## MoO₃ (molybdenum trioxide), isolated sheet, -1.5% biaxial strain in its plane
PBE+SOC results
ionization potential: 8.06 eV

## BeCd2HgS4 [Pm]
revPBE results
directionally averaged hole effective mass (harmonic mean): 0.358 m₀